Within GGA-PBEsol, monoclinic Sn$_4$Cu$_2$La$_3$ (C2/m) is found to have a near-Fermi-level density of states (DOS, window half-width ≈ 0.2 eV) of 0.426 states/eV per atom. cubic Cu$_3$ZrS$_4$ (P-43m) (-1% (001) biaxial strain) was studied in TM, where its near-Fermi-level density of states (DOS, window half-width ≈ 0.2 eV) equals 1.019 states/eV per atom. tetragonal Zn$_2$V$_3$ (I4/mmm) (+1% [110] uniaxial strain) was studied in N12, where its near-Fermi-level density of states (DOS, window half-width ≈ 0.2 eV) equals 0.844 states/eV per atom, its strain energy per atom equals -0.149 meV per atom and its longitudinal stress in uniaxial tension (+) or compression (−) equals -0.418 GPa. Within WC, Fe2WCSn (P4/mmm) (on the lattice of Fe2CrCSn) is found to have a near-Fermi-level density of states (DOS, window half-width ≈ 0.2 eV) of 0.653 states/eV per atom, a spin polarization near E$_F$ of -27.86 % and a maximum local spin moment of 1.636 μ_B. Within GGA-PBEsol, Hf2Zr6ON (Fm-3m) (+0.5% uniaxial strain along [110]) is found to have a near-Fermi-level density of states (DOS, window half-width ≈ 0.2 eV) of 0.768 states/eV per atom, a strain energy per atom of 0.257 meV per atom and a longitudinal stress in uniaxial tension (+) or compression (−) of 0.996 GPa. Within rev-vdW-DF2, Ti3Ga3Al2 (Pmmm) is found to have a near-Fermi-level density of states (DOS, window half-width ≈ 0.2 eV) of 0.551 states/eV per atom. tetragonal AuPd$_6$Fe (P4/mmm) was studied in optB86b-vdW, where its near-Fermi-level density of states (DOS, window half-width ≈ 0.2 eV) equals 0.986 states/eV per atom, its spin polarization near E$_F$ equals -27.59 % and its maximum local spin moment equals 3.217 μ_B. tetragonal Zn$_2$MnPbBaAs$_2$O$_2$ (I4mm) was studied in r²SCAN, where its near-Fermi-level density of states (DOS, window half-width ≈ 0.2 eV) equals 0.068 states/eV per atom, its spin polarization near E$_F$ equals 28.89 % and its maximum local spin moment equals 4.365 μ_B. orthorhombic GeH$_4$ (germane) (Pmma) was studied in LDA, where its near-Fermi-level density of states (DOS, window half-width ≈ 0.2 eV) equals 0.144 states/eV per atom. Within rSCAN, orthorhombic Cu$_2$AuCd$_3$Mg$_2$ (C222) is found to have a near-Fermi-level density of states (DOS, window half-width ≈ 0.2 eV) of 0.226 states/eV per atom. Ta2FeCo2 (Immm) (on the lattice of Zr2FeCo2) was studied in GGA-PBEsol, where its near-Fermi-level density of states (DOS, window half-width ≈ 0.2 eV) equals 1.200 states/eV per atom, its spin polarization near E$_F$ equals -9.16 % and its maximum local spin moment equals 2.227 μ_B. Within GGA-PBEsol, orthorhombic Bi$_2$La (Cmcm) is found to have a near-Fermi-level density of states (DOS, window half-width ≈ 0.2 eV) of 0.530 states/eV per atom. Within MS2, orthorhombic Pd$_3$Au (Cmmm) is found to have a near-Fermi-level density of states (DOS, window half-width ≈ 0.2 eV) of 1.445 states/eV per atom and an average Fermi velocity of 2.769 10⁵ m/s. Within r²SCAN, Ag2Bi2SeS5 (Cm) (at 3 GPa) (remark: doubtful: the average over energy may be far from the value at the Fermi level itself, and can even change the other way) is found to have a near-Fermi-level density of states (DOS, window half-width ≈ 0.2 eV) of 0.455 states/eV per atom. rhombohedral PuCaO$_4$ (R-3m) was studied in PBEsol+SOC (remark: doubtful), where its near-Fermi-level density of states (DOS, window half-width ≈ 0.2 eV) equals 0.654 states/eV per atom. Within HSE, tetragonal Cd$_2$Pb$_2$S$_3$Se (P4/mmm) is found to have a near-Fermi-level density of states (DOS, window half-width ≈ 0.2 eV) of 0.064 states/eV per atom.